DFT results

Task: estimate the MACE-MPA-0 (machine-learned potential) result for CuAu-ordered Ga₀.₅Al₀.₅N.
Answer: mean atomic volume 11.2 Å3/atom

Task: estimate the r2SCAN+SOC result for Zn₂AgAu₂Ca (P-3m1) (under biaxial strain of -1% in the (0001) plane).
Answer: density of states N(E) averaged over approximately EF ± 0.2 eV 0.339 states/eV per atom and direction-averaged in-plane stress σip (positive for tension) -1.825 GPa

Q: What does HSE06 give for ZnMgGeO₄ (Imma)?
A: The calculated bandgap energy is 4.21 eV.

Task: estimate the rev-vdW-DF2 result for ZnCaRb₂F₆ (Fm-3m).
Answer: calculated minimum direct band gap 5.790 eV

Task: estimate the r2SCAN result for CdRb₂O₂ (Ibam).
Answer: mean atomic volume 21.3 Å3/atom

Q: What does LAK give for ordered GaAs₀.₂₅Sb₀.₇₅ (Amm2) (remark: doubtful: it includes the strain energy of another functional's geometry)?
A: The E_form is -0.29 eV/atom.

Task: estimate the r2SCAN result for ordered In₀.₅Ga₀.₅Se (P2₁/m).
Answer: electron band mass 0.37 m_0

Task: estimate the r2SCAN result for CdLiCsTe₂ (I-4m2).
Answer: hole eff. mass (directional harmonic avg.) 0.531 m_0